rev-vdW-DF2 run on solid Os(C7H10)(C6H6) (C7H10 has SMILES CC1=CCCC=C1), hypothetical molecular crystal, packing as in the Ru analogue, space group P212121, 4 formula units per primitive cell (remark: this method missed its lab check on differences between like compounds; melting and decomposition are ignored; this method overstates metal-organics' vapor pressures, on average over tenfold; this functional's sublimation energies depend on the pseudopotentials) finished: decimal logarithm of the saturated vapour pressure in Pa at 25 °C = -0.9, decimal logarithm of the saturated vapour pressure in Pa at 50 °C = 0.4, decimal logarithm of the saturated vapour pressure in Pa at 100 °C = 2.4, decimal logarithm of the saturated vapour pressure in Pa at 150 °C = 4.0, T_sub at a vapor pressure of 1 Torr = 365 K
PBE0-D4//rev-vdW-DF2 run on solid Al2(C12H18N2O2)(Me)4 (C12H18N2O2 has SMILES CC([O-])=CC(C)=NCCN=C(C)C=C(C)[O-]), molecular crystal, sp. gr. P-1, Z(primitive) = 1 (remark: the same calculation in rev-vdW-DF2 missed its lab check on differences between like compounds; melting and decomposition are ignored; this method overstates metal-organics' vapor pressures, on average over tenfold; a very soft mode may overstate the entropy and pressure) finished: decimal logarithm of the saturated vapour pressure in Pa at 150 °C = 3.2, decimal logarithm of the saturated vapour pressure in Pa at 200 °C = 5.0, decimal logarithm of the saturated vapour pressure in Pa at 250 °C = 6.4
r2SCAN-D4//rev-vdW-DF2 run on crystalline FeMn2(CO)14, molecular solid, C2/m, 2 f.u. per primitive cell (remark: the same calculation in rev-vdW-DF2 missed its lab check on differences between like compounds; melting and decomposition are ignored; this method overstates metal-organics' vapor pressures, on average over tenfold) finished: decimal logarithm of the saturated vapour pressure in Pa at 25 °C = -1.4, decimal logarithm of the saturated vapour pressure in Pa at 75 °C = 1.2, decimal logarithm of the saturated vapour pressure in Pa at 125 °C = 3.2, T_sub at a vapor pressure of 1 Torr = 369 K
PBE0-D4//rev-vdW-DF2 run on solid Ru(C17H29)(CO)2H (C17H29 has SMILES CC(C)c1c[c-](C(C)C)c(C(C)C)c1C(C)C), molecular crystal, C2/c, Z = 4 (primitive cell), ordered model of the disordered structure (remark: the same calculation in rev-vdW-DF2 missed its lab check on differences between like compounds; melting and decomposition are ignored; this method overstates metal-organics' vapor pressures, on average over tenfold) finished: decimal logarithm of the saturated vapour pressure in Pa at 25 °C = 1.0, decimal logarithm of the saturated vapour pressure in Pa at 75 °C = 3.4, decimal logarithm of the saturated vapour pressure in Pa at 125 °C = 5.1, decimal logarithm of the saturated vapour pressure in Pa at 175 °C = 6.5, T_sub at a vapor pressure of 1 Torr = 319 K
r2SCAN+rVV10//rev-vdW-DF2 run on solid Fe(C8H7F3NOS)2(OtBu) (C8H7F3NOS has SMILES Cc1nc(C=C([O-])C(F)(F)F)sc1C), molecular solid, P-1, 2 f.u. per primitive cell (remark: the same calculation in rev-vdW-DF2 missed its lab check on differences between like compounds; melting and decomposition are ignored; a very soft mode may overstate the entropy and pressure) finished: decimal logarithm of the saturated vapour pressure in Pa at 25 °C = -13.1, decimal logarithm of the saturated vapour pressure in Pa at 175 °C = -1.9, decimal logarithm of the saturated vapour pressure in Pa at 225 °C = 0.3, decimal logarithm of the saturated vapour pressure in Pa at 275 °C = 2.0, T_sub at a vapor pressure of 1 Torr = 551 K
r2SCAN+rVV10//rev-vdW-DF2 run on solid Cr(C4H7)(C5H5)(CO)2 (C4H7 has SMILES C=C([CH2-])C), molecular solid, P21/c, 4 f.u. per primitive cell (remark: the same calculation in rev-vdW-DF2 missed its lab check on differences between like compounds; melting and decomposition are ignored) finished: decimal logarithm of the saturated vapour pressure in Pa at 25 °C = -1.8, decimal logarithm of the saturated vapour pressure in Pa at 50 °C = -0.4, decimal logarithm of the saturated vapour pressure in Pa at 100 °C = 1.7, decimal logarithm of the saturated vapour pressure in Pa at 150 °C = 3.4, T_sub at a vapor pressure of 1 Torr = 384 K
r2SCAN-D4//rev-vdW-DF2 run on solid Co(tBu-amd)2, molecular crystal, space group Aea2, 2 formula units per primitive cell (remark: the same calculation in rev-vdW-DF2 missed its lab check on differences between like compounds; melting and decomposition are ignored; this method overstates metal-organics' vapor pressures, on average over tenfold; a very soft mode may overstate the entropy and pressure) finished: decimal logarithm of the saturated vapour pressure in Pa at 25 °C = 0.8, decimal logarithm of the saturated vapour pressure in Pa at 50 °C = 2.3, decimal logarithm of the saturated vapour pressure in Pa at 100 °C = 4.6, decimal logarithm of the saturated vapour pressure in Pa at 150 °C = 6.4
r2SCAN+rVV10//rev-vdW-DF2 run on solid Hf(C15H39N4Si3)(NHtBu) (C15H39N4Si3 has SMILES C[Si](C)(C)[N-]CCN(CC[N-][Si](C)(C)C)CC[N-][Si](C)(C)C), molecular crystal, space group Cc, 2 formula units per primitive cell, hypothetical packing copied from the Zr analogue, an ordered model of a disordered crystal (remark: the same calculation in rev-vdW-DF2 missed its lab check on differences between like compounds; melting and decomposition are ignored) finished: decimal logarithm of the saturated vapour pressure in Pa at 25 °C = -6.3, decimal logarithm of the saturated vapour pressure in Pa at 150 °C = 0.7, decimal logarithm of the saturated vapour pressure in Pa at 200 °C = 2.5, decimal logarithm of the saturated vapour pressure in Pa at 250 °C = 3.9, T_sub at a vapor pressure of 1 Torr = 463 K
r2SCAN+rVV10//rev-vdW-DF2 run on solid Al2(C5H10N)2(Me)4 (C5H10N has SMILES [NH-]C1CCCC1), crystalline molecular solid of P41212 symmetry, 4 formula units per primitive unit cell (remark: the same calculation in rev-vdW-DF2 missed its lab check on differences between like compounds; melting and decomposition are ignored) finished: decimal logarithm of the saturated vapour pressure in Pa at 25 °C = -3.6, decimal logarithm of the saturated vapour pressure in Pa at 100 °C = 0.7, decimal logarithm of the saturated vapour pressure in Pa at 150 °C = 2.7, decimal logarithm of the saturated vapour pressure in Pa at 200 °C = 4.2, T_sub at a vapor pressure of 1 Torr = 408 K
PBE0-D4//rev-vdW-DF2 run on solid Tl(diglyme)(hfac), molecular crystal, space group Pnma, 4 formula units per primitive cell (remark: the same calculation in rev-vdW-DF2 missed its lab check on differences between like compounds; melting and decomposition are ignored; this method overstates metal-organics' vapor pressures, on average over tenfold; a very soft mode may overstate the entropy and pressure) finished: decimal logarithm of the saturated vapour pressure in Pa at 25 °C = -2.7, decimal logarithm of the saturated vapour pressure in Pa at 75 °C = 0.2, decimal logarithm of the saturated vapour pressure in Pa at 125 °C = 2.3, decimal logarithm of the saturated vapour pressure in Pa at 175 °C = 4.0, T_sub at a vapor pressure of 1 Torr = 393 K
r2SCAN-D4//rev-vdW-DF2 run on solid Pb(C14H23)2 (C14H23 has SMILES CC(C)c1cc(C(C)C)c(C(C)C)[cH-]1), molecular crystal, sp. gr. P-1, Z(primitive) = 1 (remark: the same calculation in rev-vdW-DF2 missed its lab check on differences between like compounds; melting and decomposition are ignored; this method overstates metal-organics' vapor pressures, on average over tenfold; a very soft mode may overstate the entropy and pressure) finished: decimal logarithm of the saturated vapour pressure in Pa at 25 °C = -2.4, decimal logarithm of the saturated vapour pressure in Pa at 125 °C = 3.3, decimal logarithm of the saturated vapour pressure in Pa at 175 °C = 5.2, decimal logarithm of the saturated vapour pressure in Pa at 225 °C = 6.7, T_sub at a vapor pressure of 1 Torr = 372 K